First-principles data

Task: estimate the r²SCAN result for a Ga atom (bonded to 4 O; 2.07 Å from the defect) at an O vacancy (charge +2; the missing O was bonded to 3 In and 1 Ga; nearest metals Ga at 2.1 Å, In at 2.3 Å, In at 2.6 Å, In at 2.6 Å and Ga at 3.3 Å) in low-density amorphous InGaZnO4 (5.53 g/cm³) (remark: not checked against measurements; a learned potential made the glass; includes a lasting rearrangement of the glass; without the cell's charged background, about 0.2 eV higher per unit of positive charge; with the core hole its sign may differ).
Answer: initial-state Ga 1s core-level binding energy shift relative to the Ga average in the defect-free film 0.74 eV and initial-state chemical shift of the Ga 1s XPS binding energy from the same atom's defect-free value 0.46 eV